Simulation summary

Compound, Space group, Method, Remark, Top optical phonon [cm-1]
MgLa2PtO6, P21/c, PBEsol, without LO-TO splitting, 664
TaNb11, Immm, MACE-MPA-0 (machine-learned potential), doubtful: it relaxed to a cell whose proportions differ from the given one's by over 8%; without LO-TO splitting, 206
Hf2TaSn2Se10, C2/m, rVV10, without LO-TO splitting, 210
WFe2Al, P4/mmm, SevenNet-0 (machine-learned potential), without LO-TO splitting, 337
Pt5NiCu6, Immm, PBEsol, without LO-TO splitting, 246
CrNbCN, R3m, r2SCAN, without LO-TO splitting, 665
BaVNiP2, I-4m2, MACE-MPA-0 (machine-learned potential), without LO-TO splitting, 301
HfCo6Ga5, Cmmm, PET-OMat-S (machine-learned potential), without LO-TO splitting, 252
CdZn4Se2Te3, R3m, Stillinger-Weber (force field), without LO-TO splitting, 312
Y8FeGa2, C2/m, PBEsol, without LO-TO splitting, 197
TiNb3CN3, R3m, PBEsol, without LO-TO splitting, 701
Hf2PSe2, R-3m, rVV10, without LO-TO splitting, 354
Rb2TeO2F4, C2/m, SevenNet-l3i5 (machine-learned potential), without LO-TO splitting, 793
Ag2Cu3, P4/nmm, EAM (force field), doubtful: it relaxed to a cell whose proportions differ from the given one's by over 8%; without LO-TO splitting, 245
HfNb2IrO8, Cmmm, MACE-MPA-0 (machine-learned potential), without LO-TO splitting, 666
CoNi2, P-3m1, EAM (force field), without LO-TO splitting, 278